When CsCl-type RuSi(110) capped with a thin melt-quenched SiO$_{2}$ layer (surface cell of 96 Å², layer of 37 atoms/nm², ensemble average over 2 samples) is calculated with DFT (r2SCAN) (remark: a learned potential made the layer), the mean Ru-Si nearest-neighbour distance for bonds between added atoms and the substrate is 2.54 Å and the mean Si-O nearest-neighbour distance for bonds between added atoms and the substrate is 1.68 Å.